Co2PtCu4Al3 (space group P3m1, No. 156), neutral Pt antisite on the Al site (11-fold site), vs. pure elements, 30 atoms/cell by r²SCAN => formation energy -0.6 eV
MnCoPdNi (space group P4_2/mmc, No. 131), Al-for-Co substitution, 1 in every 8 substituted by r²SCAN => lattice constant a 3.762 Å, lattice constant c 7.242 Å, mean distance from the doped site to its 12 nearest neighbours 2.649 Å, change in volume per atom 0.133 %
Zr4Cu4SiGe3As4 (space group I-42m, No. 121) by PET-OMat-S (machine-learned potential) => transverse speed of sound in a polycrystal 3.013 km/s, elastic Debye temperature 390.5 K
Ba2SnTe3 (space group C2/c, No. 15) by HSE => mean distance from Ba to its 6 nearest neighbours 3.486 Å
V6Mo2Mn (space group C2/m, No. 12) by WC => density of states within about 0.2 eV of the Fermi level 0.992 states/eV per atom
(001) Sr2NbN3 surface (space group C2/c, No. 15), d_slab = 18.7 Å by r²SCAN => electron affinity 1.9 eV
GeS (space group Amm2) by LDA => density of states within about 0.4 eV of the Fermi level 0.085 states/eV per atom
Nb3Al2 (space group P4/mbm), (100) surface, 7.0 Å film by HSE12s (remark: doubtful: it includes the strain energy of another functional's geometry) => surface energy 2.8 J/m2
ScRhGe (space group P-62m, No. 189) by r²SCAN => density of states within about 0.4 eV of the Fermi level 0.398 states/eV per atom
Ti12InSn3 (space group Pmmm), neutral Sn vacancy (site 1 of 2), 32-atom cell, from the pure elements by r²SCAN => formation energy 4.5 eV
Pt5NiAs (space group Pmmm, No. 47), Ga-for-As substitution, 1 in every 4 substituted by HSE => density of states within about 0.4 eV of the Fermi level 0.396 states/eV per atom, net spin moment of the cell 0.000 μB, largest spin moment on one atom 1.600 μB
(100) CdZn2S3 surface (space group Imm2, No. 44), d_slab = 3.9 Å by r2SCAN+D4 => computed smallest direct gap 2.935 eV
Nb3B4 (space group C2/m, No. 12), Se-for-B substitution (9-fold site), 1 in every 20 substituted by GGA-PBEsol => substitution energy 4.6 eV
Ta5NbN3 (space group R3, No. 146) by HSE => density of states within about 0.4 eV of the Fermi level 0.345 states/eV per atom
KRbSn2SO2 (space group C2/m, No. 12) by HSE => density 3.750 g/cm³, mean distance to the nearest neighbour 2.421 Å, lattice constant a 10.44 Å, lattice constant b 6.291 Å, lattice constant c 6.555 Å, β of the conventional cell 118.8 °
ScSi2NbO8 (space group I-4, No. 82), Bi-for-Si substitution (site 2 of 2), 1 in every 4 substituted by r²SCAN => net spin moment of the cell 1 μB, largest spin moment on one atom 0.141 μB